Calculated properties

When orthorhombic BiPO4 [Cmcm] is calculated with DFT-PBEsol, the formation enthalpy is -2.04 eV/atom. When BiPO4 (monoclinic, P21/c) is measured, the formation enthalpy is -1173 kJ/mol.

We ran DFT-PBEsol on orthorhombic ZrPtSi2 [Pmn21] and found that its formation enthalpy is -0.80 eV/atom.